Computed values

formula & space group & system & theory & remark & computed electronic band gap [eV] & experiment \\
\hline
SmAlO$_{3}$ (samarium monoaluminate) & Pnma, no. 62 & - & r²SCANh & 4f levels left out & 6.02 & - \\
Na2Ti3O7 & P21/m & - & rev-vdW-DF2 & - & 3.11 & optical gap 3.7 eV (pristine, undoped, UV-vis diffuse reflectance) \\
As1 K3 Se11 Ta2 & Cc, no. 9 & on the r2SCAN+rVV10 structure & G₀W₀@PBE & - & 2.15 & - \\
B1 In2 O12 P3 & P6$_{3}$/m, no. 176 & on the r2SCAN structure & PBEsol-1/2 & - & 6.36 & - \\